DFT results

WTaC (space group P3m1) by r2SCAN meta-GGA => mean atomic volume 13.1 Å3/atom
CsSbO3 (space group R-3) by r²SCAN+rVV10 => mean atomic volume 18.5 Å3/atom
WV3 (space group Cmcm) by r2SCAN meta-GGA => mean atomic volume 14.0 Å3/atom
CoYBC (space group P4/nmm) by r2SCAN meta-GGA => mean atomic volume 12.1 Å3/atom
Ce2H2IBr3 (space group P3m1) by r²SCAN+rVV10 => mean atomic volume 25.7 Å3/atom
YAgRbBr6 (space group C2) by r²SCAN+rVV10 => mean atomic volume 35.6 Å3/atom
BaSrNiF6 (space group P-31c) by r²SCAN+U => mean atomic volume 17.7 Å3/atom
SrRh2Se4O12 (space group P2/m) by r2SCAN meta-GGA => mean atomic volume 14.0 Å3/atom